crystal	space group	theory	magnetization M [μB per atom]
Sc2FeSi2	Immm, no. 71	DFT (r2SCAN)	0.00